{"formula": "structurally distorted (100)-oriented cubic TaN with a bare surface", "case": "surface Ta atom (bonded to 5 N, and to S of the adsorbate; 0.7 Å below the adsorbate-free surface's top heavy atom) beside intact adsorbed thiophene, surface concentration Γ = 0.65 nm⁻²", "xc": "r2SCAN+rVV10", "remark": "the thin slab distorts; the surface is metastable, as it has a lower form", "shortest bond length Ta-N [Å]": 2.19, "longest bond length Ta-N [Å]": 2.25, "bond length Ta-S (to the adsorbate) [Å]": 2.62}
{"formula": "hydroxylated (0001) slab of hexagonal La2O3 (OH coverage: 10.0 nm⁻²)", "case": "Ta atom (in C6H18N3Ta; bonded to 3 N, and to 3 O of the surface) of the adsorbed product of the step O-H* + O-Ta(NMe2)4* → (O)2Ta(NMe2)3* + HNMe2 (earlier: Ta(NMe2)5 binds at O-H and loses NMe2 as HNMe2), surface concentration Γ = 0.83 nm⁻²", "xc": "r2SCAN+rVV10", "remark": "one of several forms of this termination; the surface is metastable, as it has a lower form; the product may have lower forms", "shortest bond length Ta-N [Å]": 2.04, "longest bond length Ta-N [Å]": 2.22, "shortest bond length Ta-O (to the surface) [Å]": 1.90, "longest bond length Ta-O (to the surface) [Å]": 2.18, "height above the adsorbate-free surface's top heavy atom [Å]": 1.1}